Simulation summary

Task: estimate the DFT-PBE result for a neutral aluminum antisite on the molybdenum site (AlMo) in A15 Mo3Al (calculated in a cell of 32 atoms).
Answer: average DOS within approximately ±0.4 eV of the Fermi level 0.517 states/eV per atom

Q: What does DFT-r2SCAN give for the orthorhombic HfTiN(010) surface in #65 (thickness t = 14.9 Å)?
A: The average DOS within approximately ±0.2 eV of the Fermi level is 0.705 states/eV per atom.